Calculated properties

At the HSE06 on r²SCAN geometries level, an O atom (bonded to 2 In and 1 Ga; 2.55 Å from the defect) at an O vacancy holding one H (charge -1; as H on metal; the missing O was bonded to 3 In and 1 Zn; nearest metals Zn at 1.7 Å, In at 2.0 Å, In at 2.3 Å, In at 2.3 Å and Zn at 3.0 Å) in amorphous InGaZnO$_{4}$ (remark: such values missed their lab check; a learned potential made the glass; it may ionize in a larger cell; metals trap two of the electrons, and in HSE06 such forms are almost never as stable as charge +1) shows a ¹⁷O QCC (C_Q) of 4.21 MHz.